DFT results

Ca7Hf12SnO32 (Cm) / HSE06 / calculated band gap with spin-orbit coupling: 3.95 eV
KAu31S16 (R-3m) / B3LYP / calculated band gap with spin-orbit coupling: 2.92 eV / density: 8.57 g/cm³ / energy above competing phases: 11 meV/atom
Ga32O47Se (C2) / B3LYP / calculated band gap with spin-orbit coupling: 3.33 eV / density: 6.27 g/cm³ / energy above competing phases: 110 meV/atom
In7AlAs8 (F-43m) / HSE06 / calculated band gap with spin-orbit coupling: 0.58 eV
LuSc15In32O72 (P3) / HSE06 / calculated band gap with spin-orbit coupling: 3.98 eV
BiAl53N54 (R3) / HSE06 / calculated band gap with spin-orbit coupling: 2.65 eV
Gd12Ta3NbO28 (C2/m) / HSE06 / calculated band gap with spin-orbit coupling: 4.49 eV
Sr16BeZn7P16 (P1) / HSEsol / calculated band gap with spin-orbit coupling: 1.40 eV / density: 4.00 g/cm³ / energy above competing phases: 11 meV/atom
MgCd7In16Br32 (C2/m) / HSEsol / calculated band gap with spin-orbit coupling: 2.49 eV / density: 4.86 g/cm³ / energy above competing phases: 16 meV/atom
Zn11GeMo12O48 (C2) / r2SCANh / calculated band gap with spin-orbit coupling: 1.11 eV / density: 5.82 g/cm³ / energy above competing phases: 23 meV/atom
Ag8Cd15Al8SnS32 (I-4) / r2SCANh / calculated band gap with spin-orbit coupling: 1.61 eV / density: 4.33 g/cm³ / energy above competing phases: 17 meV/atom
MoN16S15F48 (Cm) / HSE06+D3 / calculated band gap with spin-orbit coupling: 5.55 eV / density: 2.25 g/cm³ / energy above competing phases: 473 meV/atom